DFT results

K<sub>3</sub>CuS<sub>2</sub> (R-3c) | HSEsol | calculated band-gap energy 3.30 eV